Calculated properties

| Crystal | System | Theory | ⟨d(Be–N)⟩ over 3 N neighbors of the defect Be [angstrom] | Total spin moment m_spin [μB] |
|---|---|---|---|---|
| aluminum nitride (AlN) | complex of Sc on the Al site and Be on the Al site, charge state 0, C1 symmetry | r2SCAN | 1.708 | 1 |